Simulation summary

Within hybrid DFT (HSE06), the complex formed by substitutional Zr on the Al site and H at an interstitial site in corundum (Al2O3) (charge -1, spin 1/2, about C1 symmetry, nucleus: Zr with 1 H at 1.77 Å and 6 O at 2.07 to 2.22 Å, part of the defect and with the most spin) (remark: hardly checked against measurements for such a metal; much of the isotropic part may be the PAW potential's error; the isotropic part is numerically unsure by about 3 MHz; the orbital term is left out, and may be large; the isotropic part lacks core polarization) is found to have an a_iso(⁹¹Zr) of 131 MHz.
a freestanding rutile-type GeO2 (P42/mnm) nanosheet with (100) faces and a thickness of 6 cation layers (double-sided adsorption, 3 HF per side per (2×2) cell of 51 Å²) was studied in r2SCAN+rVV10 (remark: not checked against measurements; sensitive to the arrangement of H), where its mean nearest-neighbor cation–anion distance in cation layer 1 from the face with higher E_vac equals 1.864 Å, its mean nearest-neighbor cation–anion distance in cation layer 2 from the face with higher E_vac equals 1.885 Å, its mean nearest-neighbor cation–anion distance in cation layer 3 from the face with higher E_vac equals 1.886 Å, its mean nearest-neighbor cation–anion distance in cation layer 4 from the face with higher E_vac equals 1.886 Å, its mean nearest-neighbor cation–anion distance in cation layer 5 from the face with higher E_vac equals 1.885 Å and its mean nearest-neighbor cation–anion distance in cation layer 6 from the face with higher E_vac equals 1.864 Å.
Interstitial Te in zinc-blende CdTe [F-43m] (net spin 0 μB at charge +2 and 1 μB at charge +1) was studied in DFT (r2SCAN) (remark: the same atoms are lower as another defect; one charge would lose its carrier to a band; such energies were too low in their lab check), where its vertical emission energy for radiative capture of an electron by the defect in charge state +2 equals 0.54 eV and its vertical photoionization energy for hole emission from charge state +2 equals 0.64 eV.
Within r2SCAN+rVV10, the band of the Si-H stretch of SiH bonded to three Si (3 modes per cell) at the reacting site after the step PH3(g) → PH2* + H* (at two bonded surface atoms (bare Si and bare Si)) on otherwise H-covered Si(110) (1.3 nm² cell) (remark: not checked against measurements; the product may have lower forms) is found to have an out-of-plane IR intensity per cell of 24 km/mol.
He migration by the interstitial mechanism in Ti2AlC [P63/mmc] (in the slowest direction, along [001]) was studied in RPBE + harmonic transition-state theory on rescaled r2SCAN geometries and vibrations (remark: not checked against measurements), where its base-10 logarithm of the diffusivity D (m²/s) at 100 °C equals -58.7, its base-10 logarithm of the diffusivity D (m²/s) at 400 °C equals -35.1, its base-10 logarithm of the diffusivity D (m²/s) at 800 °C equals -24.2, its activation energy for diffusion from the Arrhenius slope at 400 °C equals 3.91 eV and its log₁₀[D₀/(m² s⁻¹)] at 400 °C equals -5.9.
Within r2SCAN molecular dynamics, one impact of a neutral 25 eV H atom on freestanding 1L h-BN (incident along the normal, on a line that passes 0.71 Å from B at the top and 0.73 Å from N at the top, slab at 0 K) (remark: not checked against measurements; one trajectory, not a mean) is found to have a kinetic energy of the transmitted H of 20.85 eV, a share of its energy that the transmitted H keeps of 83.4 %, an exit angle of the transmitted H (from the normal) of 8 degrees and a scattering angle of the transmitted H (from its incident direction) of 8 degrees.
Lu on Hf's site next to Ti on Hf's site in monoclinic HfO2 [P21/c] (charge +1, spin 1, about C1 symmetry, nucleus: O with 2 Hf at 2.00 to 2.13 Å and 1 Lu at 2.14 Å, 5.24 Å from the atom with the most spin) was studied in DD-PBE0 on HSE06 geometries, where its ¹⁷O Fermi contact term equals -4.70 MHz, its ¹⁷O anisotropic hfi parameter (A∥ − a)/2 equals -4.28 MHz, its quadrupolar coupling constant χ of oxygen-17 equals -1.23 MHz and its spin density integrated over the atom's Voronoi cell equals 0.050 electrons.
Within PBEsol at r2SCAN's lattice, the complex formed by substitutional N on the O site and substitutional N on the O site in cubic Sc2O3 [Ia-3, No. 206] (defect charge +3, C1 point symmetry) is found to have a d(N–N) at the defect of 1.183 Å.